Formula  Case  Method  net atomic charge of iridium from intrinsic atomic orbitals [e]  net IAO partial charge on the bound malonate [e]  Average IAO charge per water ligand [e]  Highest IAO charge on any H atom [e]
[Ir(C3H2O4)(H2O)4]+ in aqueous media  octahedral, singlet, ligand bound by 2 carboxyl O; ligand, in any protonation state: malonate  ωB97M-V/SMD//B3LYP-D4 with no outer waters  1.37  -1.31  0.24  0.453